Computed values

CuCd2InS4 in I-4, #82 by the study of doping limits (r²SCAN+rVV10, against HSE06's band edges) => E_pin(p-type) − E_VBM 0.48 eV, CBM energy minus n-type Fermi-level pinning energy 0.10 eV
TeSe in P3121, #152 by the study of doping limits (r²SCAN+rVV10, against HSE06's band edges) => E_pin(p-type) − E_VBM -0.37 eV
LiNbO3-type zinc metatitanate in R3c, #161 by the study of doping limits (r²SCAN, against HSE06's band edges) => E_pin(p-type) − E_VBM 2.04 eV, CBM energy minus n-type Fermi-level pinning energy 0.91 eV
Sr2Zr3O8 in C2/m, #12 by the study of doping limits (r²SCAN, against HSE06's band edges) => E_pin(p-type) − E_VBM 1.57 eV, CBM energy minus n-type Fermi-level pinning energy -0.19 eV
Y3BiS6 in P21/m, #11 by the study of doping limits (r²SCAN, against HSE06's band edges) => E_pin(p-type) − E_VBM 0.30 eV, CBM energy minus n-type Fermi-level pinning energy 0.38 eV
Mg2CdS3 in Cmc21, #36 by the study of doping limits (r²SCAN, against HSE06's band edges) => E_pin(p-type) − E_VBM 0.32 eV, CBM energy minus n-type Fermi-level pinning energy -0.17 eV
wolframite-type zinc tungstate by the study of doping limits (r²SCAN, against HSE06's band edges) => E_pin(p-type) − E_VBM 1.57 eV, CBM energy minus n-type Fermi-level pinning energy 0.01 eV
α-gallium germanium telluride by the study of doping limits (r²SCAN+rVV10, against HSE06's band edges) => E_pin(p-type) − E_VBM -0.92 eV, CBM energy minus n-type Fermi-level pinning energy 0.03 eV
La3AlO6 in Cmc21, #36 by the study of doping limits (r²SCAN, against HSE06's band edges) => E_pin(p-type) − E_VBM 1.12 eV
CuScSnS3 in Cmc21, #36 by the study of doping limits (r²SCAN+rVV10, against HSE06's band edges) => E_pin(p-type) − E_VBM 0.22 eV
Ag6SiO4(SO4) in I41/amd, #141 by the study of doping limits (r²SCAN, against HSE06's band edges) => E_pin(p-type) − E_VBM -0.33 eV, CBM energy minus n-type Fermi-level pinning energy -0.51 eV
HfSnS3 in Pnma, #62 by the study of doping limits (r²SCAN+rVV10, against HSE06's band edges) => E_pin(p-type) − E_VBM 0.04 eV, CBM energy minus n-type Fermi-level pinning energy -0.023 eV
Ga2GeSe in I-42d, #122 by the study of doping limits (r²SCAN+rVV10, against HSE06's band edges) => E_pin(p-type) − E_VBM 0.12 eV, CBM energy minus n-type Fermi-level pinning energy 0.22 eV
ZrSnSe4 in Imm2, #44 by the study of doping limits (r²SCAN+rVV10, against HSE06's band edges) => E_pin(p-type) − E_VBM -0.40 eV
La3SbO7 in Cmcm, #63 by the study of doping limits (r²SCAN, against HSE06's band edges) => E_pin(p-type) − E_VBM 1.11 eV
Rb2Te2 in P-62m, #189 by the study of doping limits (r²SCAN+rVV10, against HSE06's band edges) => E_pin(p-type) − E_VBM 0.00 eV
MgCd4Te5 in R3m by the study of doping limits (r²SCAN+rVV10, against HSE06's band edges) => E_pin(p-type) − E_VBM -0.06 eV, CBM energy minus n-type Fermi-level pinning energy -0.147 eV
2H-tungsten diselenide by the study of doping limits (r²SCAN+rVV10, against HSE06's band edges) => E_pin(p-type) − E_VBM -2.03 eV, CBM energy minus n-type Fermi-level pinning energy -1.04 eV
Pr3BiO4Br4 in P4mm, #99 by the study of doping limits (r²SCAN+rVV10, against HSE06's band edges) => E_pin(p-type) − E_VBM 0.25 eV, CBM energy minus n-type Fermi-level pinning energy 1.04 eV
Al2GeTe in P-4m2, #115 by the study of doping limits (r²SCAN, against HSE06's band edges) => E_pin(p-type) − E_VBM 0.27 eV, CBM energy minus n-type Fermi-level pinning energy -0.33 eV
KCuPdS5 in P21/m, #11 by the study of doping limits (r²SCAN+rVV10, against HSE06's band edges) => E_pin(p-type) − E_VBM 0.01 eV, CBM energy minus n-type Fermi-level pinning energy 0.72 eV
Tl2Ca3Cl8 in C2/m, #12 by the study of doping limits (r²SCAN, against HSE06's band edges) => E_pin(p-type) − E_VBM 0.93 eV
In2SeS2 in P61 by the study of doping limits (r²SCAN, against HSE06's band edges) => E_pin(p-type) − E_VBM 0.81 eV, CBM energy minus n-type Fermi-level pinning energy -0.22 eV, minimum of the electron and hole doping limits -0.22 eV
ordered Ba0.5Ca0.5Te in R-3m, #166 by the study of doping limits (r²SCAN+rVV10, against HSE06's band edges) => E_pin(p-type) − E_VBM -0.46 eV, CBM energy minus n-type Fermi-level pinning energy -1.25 eV, minimum of the electron and hole doping limits -1.25 eV
CdGe2O5 in Cmcm by the study of doping limits (r²SCAN, against HSE06's band edges) => E_pin(p-type) − E_VBM 1.58 eV
Zn2GeTe4 in I-4, #82 by the study of doping limits (r²SCAN+rVV10, against HSE06's band edges) => E_pin(p-type) − E_VBM 0.03 eV, CBM energy minus n-type Fermi-level pinning energy -0.01 eV
ScSeS in P-1 by the study of doping limits (r²SCAN, against HSE06's band edges) => E_pin(p-type) − E_VBM -0.06 eV
Li2HfSe3 in C2/m, #12 by the study of doping limits (r²SCAN+rVV10, against HSE06's band edges) => E_pin(p-type) − E_VBM 0.24 eV, CBM energy minus n-type Fermi-level pinning energy -0.24 eV, max(n-type doping limit below CBM, p-type doping limit above VBM) 0.24 eV
Al2SnTe in I-42d, #122 by the study of doping limits (r²SCAN+rVV10, against HSE06's band edges) => E_pin(p-type) − E_VBM 0.27 eV, CBM energy minus n-type Fermi-level pinning energy 0.407 eV
ordered ZnTe0.2Se0.8 in I-4, #82 by the study of doping limits (r²SCAN, against HSE06's band edges) => E_pin(p-type) − E_VBM -0.29 eV, CBM energy minus n-type Fermi-level pinning energy -0.05 eV, minimum of the electron and hole doping limits -0.29 eV
ScIn3S6 in I41/amd, #141 by the study of doping limits (r²SCAN+rVV10, against HSE06's band edges) => E_pin(p-type) − E_VBM 0.94 eV, CBM energy minus n-type Fermi-level pinning energy -0.32 eV, max(n-type doping limit below CBM, p-type doping limit above VBM) 0.94 eV
BiTa3O9 in Pnma, #62 by the study of doping limits (r²SCAN, against HSE06's band edges) => E_pin(p-type) − E_VBM 1.47 eV, CBM energy minus n-type Fermi-level pinning energy 0.97 eV